Calculated properties

r2SCAN+rVV10 run on ThSn2N (space group P4/nmm), (001) surface finished: work function = 4.53 eV
r2SCAN run on (001) Ba2CuO4 surface (space group I4/mmm, tetragonal) finished: work function = 3.19 eV
r2SCAN run on (221) NiPd2Ti surface (space group P4/mmm, tetragonal), no spin finished: work function = 4.40 eV
r2SCAN run on Zr4Pt2N (space group Fd-3m), (100) surface finished: work function = 3.48 eV
r2SCAN run on (010) BTa2W2 surface (space group Cmcm, orthorhombic) finished: work function = 5.15 eV
r2SCAN run on (111) AsRh2 surface (space group Fm-3m, cubic) finished: work function = 4.69 eV
r2SCAN run on (10-12) AlDyGa surface (space group P63/mmc, hexagonal) finished: work function = 3.80 eV
r2SCAN+rVV10 run on (113) Nb2Ti surface (space group Fmmm, orthorhombic) finished: work function = 4.55 eV